Computed values

Within LDA, monolayer NbOClBr in the NbOI₂ structure, Cl on the upper side and Br on the lower side (antipolar phase with polarization reversed in every other row of cells, on the polar lattice) (remark: not checked against measurements) is found to have an E_rel (reference: polar structure) of 0.1 meV per 8-atom cell.